Computed values

We ran r2SCAN meta-GGA on the (11-20) surface plane of Cs<sub>2</sub>LiIrBr<sub>6</sub> in P-3m1 (11.2 Å slab) and found that its ionisation energy is 5.4 eV.
We ran BEEF-vdW on the (101) surface of Hf3Ru2Pd in P4/mmm (12.1 Å film) and found that its work function φ is 3.9 eV.